Simulation summary

ωB97X-D3(BJ) gives gaseous MgH(NiPr2)⁺ (doublet, cation of: (diisopropylamido)hydridomagnesium) a Mg-H distance (center to ligand) of 1.665 Å, a Mg-N distance of 2.046 Å and a H-Mg-N angle of 180 degrees.